With HSE06@PBE, we obtain for ordered Sn0.5Ge0.5Bi2Te4 [P-1, No. 2] a theoretical electronic band gap of 0.8 eV.